Calculated properties

[vdW-DF-cx] Ta2VMn (P2/m), +1% biaxial strain in the (001) plane: density of states within about 0.2 eV of the Fermi level = 0.949 states/eV per atom, mean Fermi velocity = 3.870 10⁵ m/s, energy relative to the unstrained cell = 2.728 meV/atom, mean in-plane stress, positive in tension = 3.029 GPa